Computed values

## Ge3Si (P21/m), (010) surface, 11.8 Å film, hydrogen-capped
LAK results
calculated smallest direct gap: 1.681 eV

## Al5PSb4 (R3m), (11-20) slab, t_film = 8.5 Å
HISS results
calculated smallest direct gap: 1.973 eV

## GeBi2S4 (R-3m), free-standing 2D crystal, 2-layer-thick film
HSE06 results
calculated smallest direct gap: 1.319 eV

## ZnAlNO (Pca2_1)
HSEsol results
calculated smallest direct gap: 3.561 eV

## CaPb2Te3 (Immm), (010) slab, t_film = 16.0 Å
HSE12 results
calculated smallest direct gap: 2.065 eV

## NaSrBi (P-62m), (10-10) slab, t_film = 14.4 Å
HSE06 results
calculated smallest direct gap: 0.667 eV

## Nb3AsP2 (Fdd2), (100) surface, 7.1 Å film
HSE06 results
remark: doubtful
calculated smallest direct gap: 0.560 eV

## diamond cubic Si, (311) slab, H-passivated thin film, t = 6.6 Å
HSE06 results
calculated smallest direct gap: 2.614 eV
surface energy relative to the bulk and H2 molecules: 0.338 J/m²
measured: bulk Si (diamond, Fd-3m): smallest direct gap 3.4 eV (approximate)

## AlB2N2P (I-4m2)
HISS results
calculated smallest direct gap: 2.896 eV

## FrNa2P (Pmmn), (100) slab, t_film = 7.4 Å
HSE06 results
calculated smallest direct gap: 0.357 eV

## Cs2AgIrCl6 (Fm-3m), (110) slab, t_film = 10.7 Å
HSE06 results
calculated smallest direct gap: 1.595 eV

## Sc2S2BrI (Pmm2)
LDA results
calculated smallest direct gap: 1.654 eV

## YClBr2 (C2/m), free-standing 2D crystal, 1 monolayer
HSE06+D3(BJ) results
calculated smallest direct gap: 5.519 eV

## Ga2GeO5 (Cmcm), (001) surface, 14.4 Å film
PBEsol results
calculated smallest direct gap: 2.551 eV

## CsLaTe2 (R-3m), (11-20) slab, t_film = 14.1 Å
HSE06 results
calculated smallest direct gap: 2.196 eV

## KCaBiI6 (P312), (11-20) slab, t_film = 11.8 Å
r²SCAN results
calculated smallest direct gap: 2.146 eV